Calculated properties

Q: What does DFT-PBEsol give for Cd3ZnTe4 (space group Cm)?
A: The ΔEf is -0.4 eV per atom.

Q: What does r²SCAN+SOC give for a (11-20)-oriented surface of La2AuZnSi2 (space group P-6m2, No. 187) (slab thickness = 4.3 Å)?
A: The calculated bandgap energy is 0.0 eV.

Q: What does DFT-PBEsol give for barium on the calcium site (Ba_Ca) in CaPd2P2 (space group P2/m, No. 10) (1 in every 6 substituted)?
A: The average DOS within approximately ±0.4 eV of the Fermi level is 0.363 states/eV per atom.

Task: estimate the DFT-HSE06 result for Nb substituting for Sc in rock-salt ScN (space group Fm-3m) (1 in 16).
Answer: substitution energy 1.5 eV